DFT results

We ran r²SCAN on Gd2IrO5 [P21] and found that its enthalpy of formation is -2.61 eV atom⁻¹.
When Sr$_2$LaScO$_5$ [Ccce] (no spin) is calculated with r²SCAN, the enthalpy of formation is -3.33 eV atom⁻¹.